Simulation summary

Compound  Theory  Remark  Result
bilayer with WTe₂ on top of Mo₀.₂₅W₀.₇₅S₂  r²SCAN+rVV10  -  interface binding energy 17.7 meV/Å^2; vdW gap width 3.66 Å; interfacial dipole -0.0887 eV
bilayer with ScOBr on top of SiH  r²SCAN+rVV10  -  interface binding energy 6.89 meV/Å^2; vdW gap width 2.74 Å; interfacial dipole -0.0355 eV
bilayer with PtSe₂ on top of In2Se3-oct  r²SCAN+rVV10  -  interface binding energy 14.0 meV/Å^2; vdW gap width 3.44 Å; interfacial dipole -0.0949 eV
bilayer with MgBr₂ on top of SnSe  r²SCAN+rVV10  -  interface binding energy 12.2 meV/Å^2; vdW gap width 3.62 Å; interfacial dipole -0.151 eV
MoO3 on PtTe2  r²SCAN+rVV10  unreliable, as it has next to no gap  interface binding energy 16.6 meV/Å^2; vdW gap width 3.08 Å
bilayer with MoSeS on top of HfSe₂  r²SCAN+rVV10  -  interface binding energy 15.6 meV/Å^2; vdW gap width 3.41 Å; interfacial dipole 0.0129 eV
WTeSe on MoS2  r²SCAN+rVV10  -  interface binding energy 17.7 meV/Å^2; vdW gap width 3.45 Å; interfacial dipole -0.0410 eV
bilayer with PtSeTe on top of ZrNBr  r²SCAN+rVV10  -  interface binding energy 13.2 meV/Å^2; vdW gap width 3.74 Å; interfacial dipole 0.0828 eV
BiITe on PtSe2  r²SCAN+rVV10  -  interface binding energy 13.3 meV/Å^2; vdW gap width 3.52 Å; interfacial dipole -0.110 eV
bilayer with TeO₂ on top of In2Se3-oct  r²SCAN+rVV10  -  interface binding energy 13.5 meV/Å^2; vdW gap width 3.15 Å; interfacial dipole -0.0461 eV
bilayer with WTe₂ on top of MoSeS  r²SCAN+rVV10  -  interface binding energy 17.6 meV/Å^2; vdW gap width 3.61 Å; interfacial dipole -0.143 eV
MgBr2 on ZrSeS  r²SCAN+rVV10  -  interface binding energy 10.7 meV/Å^2; vdW gap width 3.39 Å; interfacial dipole -0.0870 eV
BiTeI on Mo0.75W0.25Se2  r²SCAN+rVV10  -  interface binding energy 13.3 meV/Å^2; vdW gap width 3.63 Å; interfacial dipole -0.0219 eV
bilayer with CaI₂ on top of WTe₂  r²SCAN+rVV10  -  interface binding energy 11.0 meV/Å^2; vdW gap width 3.92 Å; interfacial dipole -0.0633 eV
bilayer with PtSeTe on top of MoTeSe  r²SCAN+rVV10  -  interface binding energy 16.1 meV/Å^2; vdW gap width 3.64 Å; interfacial dipole -0.110 eV
WSeTe on WTeSe  r²SCAN+rVV10  -  interface binding energy 17.8 meV/Å^2; vdW gap width 3.72 Å; interfacial dipole -0.0946 eV
bilayer with YOI on top of WS₂  r²SCAN+rVV10  -  interface binding energy 13.7 meV/Å^2; vdW gap width 3.61 Å; interfacial dipole -0.0609 eV
bilayer with WSi₂N₄ on top of SbI₃  r²SCAN+rVV10  -  interface binding energy 13.8 meV/Å^2; vdW gap width 3.54 Å; interfacial dipole -0.0565 eV
bilayer with HgI₂ on top of HfNCl  r²SCAN+rVV10  -  interface binding energy 9.26 meV/Å^2; vdW gap width 3.51 Å; interfacial dipole 0.0515 eV
bilayer with SnSb₂Te₄ on top of HfS₂  r²SCAN+rVV10  unreliable, as it has next to no gap  interface binding energy 14.2 meV/Å^2; vdW gap width 3.47 Å; interfacial dipole -0.232 eV
WS2 on SnSe2  r²SCAN+rVV10  -  interface binding energy 15.1 meV/Å^2; vdW gap width 3.46 Å; interfacial dipole -0.00164 eV
bilayer with MoTe₂ on top of HgI₂  r²SCAN+rVV10  -  interface binding energy 11.5 meV/Å^2; vdW gap width 3.78 Å; interfacial dipole -0.0624 eV
bilayer with CaI₂ on top of SiH  r²SCAN+rVV10  -  interface binding energy 6.25 meV/Å^2; vdW gap width 2.92 Å; interfacial dipole -0.0266 eV
bilayer with MoSeS on top of InSe  r²SCAN+rVV10  -  interface binding energy 14.3 meV/Å^2; vdW gap width 3.40 Å; interfacial dipole 0.0419 eV